{"formula": "Zr3Mn8Si", "sg": "P3m1", "case": "spin-restricted", "xc": "GGA-PBE", "remark": "doubtful: it includes the strain energy of another functional's geometry", "energy relative to the FM-initialized state [meV per Mn atom]": 3.16}
{"formula": "BiSbTe4", "sg": "P-6m2", "xc": "PBE+D3(BJ)", "calculated density [g/cm^3]": 7.502, "mean NN distance [Å]": 3.114, "unit-cell edge length a [Å]": 4.058, "c-axis lattice parameter [Å]": 13.05, "⟨d_NN⟩ (Sb site, 6-fold coordination) [Å]": 3.084}
{"formula": "InAl2As2P", "sg": "P3m1", "xc": "LDA", "V/N [Å^3/atom]": 23.1}
{"formula": "Sn2SH2", "sg": "C2/m", "xc": "LDA", "remark": "without LO-TO splitting", "top zone-centre optical mode [cm⁻¹]": 1226}
{"formula": "SrLa", "sg": "R-3m", "xc": "PET-MAD-S 1.6 (machine-learned potential)", "bulk modulus [GPa]": 16}
{"formula": "AuGaSeTe", "sg": "P-6m2", "xc": "PBE+D3", "V/N [Å^3/atom]": 28.6}
{"formula": "Ba2SrWO6", "sg": "R-3", "case": "+1% uniaxial strain along [0001]", "xc": "MACE-MPA-0 (machine-learned potential)", "V/N [Å^3/atom]": 16.7}
{"formula": "P4O3S3", "sg": "C2", "xc": "PBE+D3(BJ)", "P-site bond distance averaged over the first neighbor shell [Å]": 1.679}